Computed values

We ran GGA-PBEsol on rhombohedral N7 V6 Zr1 (space group R3̄) and found that its theoretical band gap is 0.00 eV.